First-principles data

Formula; Symmetry; Case; Functional; Lattice contribution to the thermal conductivity at 620 K, maximized over direction (Boltzmann equation, r2SCAN functional) [W/m-K]; r2SCAN-BTE orientationally averaged lattice thermal conductivity at 620 K in the isotopically pure limit [W/m-K]; Γ_4ph/Γ_total of heat-carrying phonons at 620 K (r2SCAN, BTE) [%]; r2SCAN BTE mean free path Λ_50 at 50% thermal conductivity accumulation at 620 K [nm]; BTE-calculated LTC along the a axis at 620 K using r2SCAN [W/m-K]; r2SCAN lattice thermal conductivity κ_L in the b direction at 620 K from the phonon Boltzmann equation [W/m-K]
BN; F-43m; temperature: 620, grain: 20; DFT-r2SCAN; 417.34; 626.43; 6.0; 62.4; 417.34; 417.34